Calculated properties

At the DFT-r2SCAN level, tetragonal BaPdGe3 (I4mm) shows a resistivity times mean free path along worst axis of 22.3 ×10⁻¹⁶ Ω m².

According to DFT-r2SCAN, RaMgSi (P4/nmm) has a resistivity times mean free path along worst axis of 282 ×10⁻¹⁶ Ω m².

According to DFT-r2SCAN, monoclinic Mg3CuIn (C2/m) has a resistivity times mean free path along worst axis of 18.0 ×10⁻¹⁶ Ω m².

According to DFT-r2SCAN, monoclinic Zr3Fe (C2/m) has a resistivity times mean free path along worst axis of 41.4 ×10⁻¹⁶ Ω m².

According to DFT-r2SCAN, monoclinic Zr6CN5 (C2/m) has a resistivity times mean free path along worst axis of 12.6 ×10⁻¹⁶ Ω m².

According to DFT-r2SCAN, orthorhombic SrRhIn2Al2 (Pmma) has a resistivity times mean free path along worst axis of 44.2 ×10⁻¹⁶ Ω m².

According to DFT-r2SCAN, monoclinic Nb2CoSi2 (C2/m) has a resistivity times mean free path along worst axis of 48.4 ×10⁻¹⁶ Ω m².

According to DFT-r2SCAN, monoclinic Au5Ge2 (C2/c) has a resistivity times mean free path along worst axis of 18.2 ×10⁻¹⁶ Ω m².